DFT results

Compound, Case, Method, Remark, Ga 2p core-level shift (CLS) from the mean Ga binding energy in the pristine film [eV]
amorphous InGaZnO4, "Ga atom (neighbours O at 1.79, 1.89 and 1.96 Å; H at 1.61 Å; nearest metal Zn at 2.68 Å; 1.61 Å from the defect) at interstitial H (charge -1; as H on metal; nearest metals Ga at 1.6 Å, Zn at 1.7 Å, In at 2.9 Å, Zn at 3.0 Å and Zn at 3.5 Å)", r²SCAN ΔSCF, "not checked against measurements; a learned potential made the glass; usually not the lowest form at this charge; includes a lasting rearrangement of the glass; without the cell's charged background, about 0.2 eV higher per unit of positive charge", 0.47